First-principles data

hexagonal CsLuS2(11-20) slab (#194), 7.9 Å thick | DFT (PBEsol) | average nearest-neighbor distance: 2.749 angstrom | film thickness t from the outermost nuclear positions: 7.112 angstrom | separation of the closest pair of atoms: 2.504 angstrom
MnP-type NiGe(001) slab, 5.7 Å thick | DFT (PBEsol) | average nearest-neighbor distance: 2.317 angstrom | film thickness t from the outermost nuclear positions: 4.450 angstrom | separation of the closest pair of atoms: 2.301 angstrom
α-quartz SiO2(0001) slab, 12.7 Å thick | r2SCAN meta-GGA | average nearest-neighbor distance: 1.592 angstrom | film thickness t from the outermost nuclear positions: 11.85 angstrom | separation of the closest pair of atoms: 1.513 angstrom
orthorhombic ordered Mg0.25Cd0.25Zn0.5O(010) slab (#38), 7.9 Å thick | DFT (PBEsol) | average nearest-neighbor distance: 1.908 angstrom | film thickness t from the outermost nuclear positions: 6.928 angstrom | separation of the closest pair of atoms: 1.866 angstrom
monoclinic BiSb5Se3Te6 (#8), 2D sheet, 1L | PBE+D3(BJ) | average nearest-neighbor distance: 2.976 angstrom | separation of the outermost nuclei along the surface normal: 7.163 angstrom | a-axis lattice constant: 4.173 angstrom | unit cell dimension b: 21.70 angstrom
cubic LiZnP(110) slab (#216), 18.3 Å thick | DFT (PBE) | average nearest-neighbor distance: 2.459 angstrom | film thickness t from the outermost nuclear positions: 16.64 angstrom | separation of the closest pair of atoms: 2.365 angstrom
monoclinic Cu2GeS3(010) slab, 5.6 Å thick | DFT (PBEsol) | average nearest-neighbor distance: 2.229 angstrom | film thickness t from the outermost nuclear positions: 4.259 angstrom | separation of the closest pair of atoms: 2.197 angstrom
GaAlNP (R3m), (11-20) surface, 8.6 Å film | DFT (PBEsol) | average nearest-neighbor distance: 1.938 angstrom | film thickness t from the outermost nuclear positions: 7.693 angstrom | separation of the closest pair of atoms: 1.722 angstrom
TiNbCu2 (P4mm), (110) surface, 4.4 Å film | r2SCAN meta-GGA | average nearest-neighbor distance: 2.549 angstrom | film thickness t from the outermost nuclear positions: 2.622 angstrom | separation of the closest pair of atoms: 2.515 angstrom
C54 TiSi2 (Fddd), (100) surface, 4.8 Å film | DFT (PBEsol) | average nearest-neighbor distance: 2.452 angstrom | film thickness t from the outermost nuclear positions: 3.459 angstrom | separation of the closest pair of atoms: 2.431 angstrom
monoclinic W2MoS4Se2 (#8), 2D sheet, 1L | PBE+D3(BJ) | average nearest-neighbor distance: 2.433 angstrom | separation of the outermost nuclei along the surface normal: 3.322 angstrom | a-axis lattice constant: 3.199 angstrom | unit cell dimension b: 16.61 angstrom
hexagonal WN(11-20) slab (#187), 5.7 Å thick | DFT (PBEsol) | average nearest-neighbor distance: 2.090 angstrom | film thickness t from the outermost nuclear positions: 4.098 angstrom | separation of the closest pair of atoms: 2.069 angstrom
gamma-CuBr(110) slab (#216), 7.9 Å thick | DFT (PBEsol) (remark: doubtful: the cells may differ in a second way, such as a distortion that only some of them made, so their differences needn't come from the stated change) | average nearest-neighbor distance: 2.387 angstrom | film thickness t from the outermost nuclear positions: 5.831 angstrom | separation of the closest pair of atoms: 2.381 angstrom
rhombohedral ordered In0.5Ga0.5S (#160), 2D sheet, 2 monolayers | PBE+D3(BJ) | average nearest-neighbor distance: 2.443 angstrom | separation of the outermost nuclei along the surface normal: 12.83 angstrom | average layer-to-layer distance: 7.894 angstrom
monoclinic ScCu2InO4(010) slab (#12), 8.1 Å thick | DFT (PBEsol) | average nearest-neighbor distance: 1.883 angstrom | film thickness t from the outermost nuclear positions: 6.418 angstrom | separation of the closest pair of atoms: 1.804 angstrom
W2Mo5, thin film exposing the (001) face, ≈10-Å-thick layer, film plane {411} in the underlying cubic frame, outermost Mo exchanged for Ta | DFT (PBE) | average nearest-neighbor distance: 2.663 angstrom | separation of the outermost nuclei along the surface normal: 9.482 angstrom | distance from a substituent to the closest unsubstituted atom of the slab: 2.628 angstrom
RuCo2 (P-3m1), (0001) surface, 18.7 Å film | DFT (PBE) | average nearest-neighbor distance: 2.511 angstrom | film thickness t from the outermost nuclear positions: 16.59 angstrom | separation of the closest pair of atoms: 2.466 angstrom
rhombohedral ordered KCl0.6Br0.4(11-20) slab (#166), 9.0 Å thick | DFT (PBEsol) | average nearest-neighbor distance: 3.060 angstrom | film thickness t from the outermost nuclear positions: 6.970 angstrom | separation of the closest pair of atoms: 3.021 angstrom
Ga2NP (R3m), (11-20) surface, 3.6 Å film | DFT (PBE) | average nearest-neighbor distance: 1.978 angstrom | film thickness t from the outermost nuclear positions: 2.669 angstrom | separation of the closest pair of atoms: 1.863 angstrom
monoclinic InScAl2O6(010) slab (#14), 7.7 Å thick | DFT (PBEsol) | average nearest-neighbor distance: 1.805 angstrom | film thickness t from the outermost nuclear positions: 7.555 angstrom | separation of the closest pair of atoms: 1.705 angstrom
rhombohedral CoAuSi4(11-20) slab (#166), 5.9 Å thick | DFT (PBE) | average nearest-neighbor distance: 2.312 angstrom | film thickness t from the outermost nuclear positions: 4.130 angstrom | separation of the closest pair of atoms: 2.241 angstrom
B1 NaI(110) slab, 9.1 Å thick | DFT (PBEsol) | average nearest-neighbor distance: 3.087 angstrom | film thickness t from the outermost nuclear positions: 6.990 angstrom | separation of the closest pair of atoms: 3.063 angstrom
tetragonal BaMn2P2(101) slab (#139), 10.8 Å thick | DFT (PBEsol) | average nearest-neighbor distance: 2.421 angstrom | film thickness t from the outermost nuclear positions: 9.638 angstrom | separation of the closest pair of atoms: 2.216 angstrom
monoclinic FeAs4(001) slab (#15), 20.7 Å thick | DFT (PBEsol) (remark: doubtful) | average nearest-neighbor distance: 2.314 angstrom | film thickness t from the outermost nuclear positions: 18.69 angstrom | separation of the closest pair of atoms: 2.211 angstrom
rhombohedral ordered YSc0.5In0.5N2(11-20) slab (#160), 8.4 Å thick | DFT (PBEsol) | average nearest-neighbor distance: 2.207 angstrom | film thickness t from the outermost nuclear positions: 6.770 angstrom | separation of the closest pair of atoms: 2.039 angstrom
rhombohedral ordered CdS0.6Se0.4(11-20) slab (#160), 8.5 Å thick | DFT (PBE) | average nearest-neighbor distance: 2.538 angstrom | film thickness t from the outermost nuclear positions: 7.077 angstrom | separation of the closest pair of atoms: 2.492 angstrom
monoclinic MgAl4(001) slab (#12), 18.7 Å thick | DFT (PBEsol) | average nearest-neighbor distance: 2.836 angstrom | film thickness t from the outermost nuclear positions: 17.33 angstrom | separation of the closest pair of atoms: 2.817 angstrom
tetragonal LaRh2InSb(100) slab (#107), 4.4 Å thick | DFT (PBEsol) | average nearest-neighbor distance: 2.581 angstrom | film thickness t from the outermost nuclear positions: 4.367 angstrom | separation of the closest pair of atoms: 2.537 angstrom
ScMo2Ga4 (I4/mmm), (101) surface, 8.2 Å film | DFT (PBEsol) | average nearest-neighbor distance: 2.596 angstrom | film thickness t from the outermost nuclear positions: 6.765 angstrom | separation of the closest pair of atoms: 2.432 angstrom
LuBi, thin film exposing the (001) face, t ≈ 12 Å, outermost Bi atoms replaced with As | DFT (PBE) | average nearest-neighbor distance: 2.900 angstrom | separation of the outermost nuclei along the surface normal: 9.188 angstrom | distance from a substituent to the closest unsubstituted atom of the slab: 2.803 angstrom
Ti4VN5 (Immm), (001) surface, 14.8 Å film | r2SCAN meta-GGA | average nearest-neighbor distance: 2.058 angstrom | film thickness t from the outermost nuclear positions: 13.30 angstrom | separation of the closest pair of atoms: 1.960 angstrom
rhombohedral ordered In0.5Ga0.5P0.5As0.5(11-20) slab (#160), 8.3 Å thick | DFT (PBE) | average nearest-neighbor distance: 2.440 angstrom | film thickness t from the outermost nuclear positions: 6.804 angstrom | separation of the closest pair of atoms: 2.344 angstrom